Computed values

chlorine abstraction from adsorbed Al(Me-amd)Cl by the aluminum/cobalt-terminated (110) face of CoAl to leave Al(Me-amd) and Cl on the surface, Me-amd: N,N'-dimethylacetamidinate; optB88-vdW//rev-vdW-DF2 (remark: the same calculation in rev-vdW-DF2 missed its lab check); ETS − EIS, with the adsorbed reactant as initial state: 0.20 eV